Simulation summary

| crystal | space group | system | functional | result |
|---|---|---|---|---|
| MgScPt | - | (001) film, about 8 Å thick (on the ordered crystal's own axes), with Hf for the outermost Sc | GGA-PBEsol | mean nearest-neighbour distance 2.623 Å; thickness t measured between outermost atomic centres 6.476 Å; distance from a substituted site to the nearest host atom in the film 2.575 Å |
| Rb$_4$CsI$_5$ | R-3m | (11-20) facet, slab thickness = 7.8 Å | GGA-PBEsol | CBM depth below vacuum 1.80 eV |